HSE06 hybrid DFT run on AlRhRuTi in F-43m, biaxially strained by -1.2% in the (110) plane finished: volume = 13.4 A^3/atom
DFT (PBEsol) run on GaPt2Mn in Fm-3m finished: volume = 14.4 A^3/atom